{"compound": "KCO₂H", "space_group": "Cmcm, No. 63", "system": "under biaxial strain of -1% in the (100) plane", "method": "HSE06 hybrid DFT", "first-shell K bond distance (max.) [angstrom]": 3.513, "strain component in the direction normal to (100) [%]": 0.600}